Computed values

We ran DFT (PBEsol) on Ca2CdO3 (Immm, no. 71) and found that its bulk modulus is 123 GPa.
We ran DFT (PBEsol) on HfScB4 (P6/mmm, no. 191) and found that its bulk modulus is 228 GPa.
When ZrNbGe2Sb2 (P4mm, no. 99) is calculated with rev-vdW-DF2, the bulk modulus is 105 GPa.
When MgYScAl (F-43m, no. 216) is calculated with DFT (PBEsol), the bulk modulus is 62 GPa.
When Cd2Zn3S3Se2 (R3m, no. 160) is calculated with Stillinger-Weber (force field), the bulk modulus is 74 GPa.
When In2Ga3As4Sb (Cm) is calculated with MACE-MPA-0 (machine-learned potential), the bulk modulus is 52 GPa.
When NbPt3 (P4/mmm, no. 123) is calculated with PET-OMAD-S (machine-learned potential), the bulk modulus is 255 GPa.
When Cu3SbS4 (P-43m, no. 215) is calculated with DFT (PBEsol), the bulk modulus is 82 GPa.
We ran GFN1-xTB (tight binding) on Rh7Al (Fm-3m, no. 225) and found that its bulk modulus is 185 GPa.
When ScRhS (F-43m, no. 216) is calculated with DFT (PBEsol), the bulk modulus is 135 GPa.
We ran DFT (PBEsol) on InYTe2 (R3m, no. 160) and found that its bulk modulus is 32 GPa.
We ran Stillinger-Weber (force field) on Cd4S3Te (Pmn2_1, no. 31) and found that its bulk modulus is 56 GPa.
When SrAg2Se2 (P-3m1, no. 164) is calculated with DFT (PBEsol), the bulk modulus is 57 GPa.
We ran PET-OMAD-S (machine-learned potential) on Ti2Pt2GeSi (P-4m2, no. 115) and found that its bulk modulus is 164 GPa.
We ran SevenNet-l3i5+D3(BJ) (machine-learned potential) on HgZnSeTe (R3m) and found that its bulk modulus is 49 GPa.
When HfTi2O (Cmmm, no. 65) is calculated with DFT (PBEsol), the bulk modulus is 162 GPa.